{"formula": "orthorhombic IrRuLaAsP", "sg": "C222", "xc": "PET-OMat-S (machine-learned potential)", "V/N [Å³/atom]": 19}
{"formula": "tetragonal Ga2AgLiSe4", "sg": "I-4", "xc": "r2SCAN meta-GGA", "V/N [Å³/atom]": 24}
{"formula": "Pd2AuCuSn4", "sg": "P-3m1", "xc": "r2SCAN+SOC", "V/N [Å³/atom]": 20}
{"formula": "cubic Ti2Ta", "sg": "Fd-3m", "xc": "r2SCAN meta-GGA", "V/N [Å³/atom]": 17}